Simulation summary

| formula | symmetry | theory | density [g/cm³] | cohesive energy [eV/atom] |
|---|---|---|---|---|
| LiAg₂VO₄ | P4̄2c | r2SCAN+rVV10 | 5.47 | 4.68 |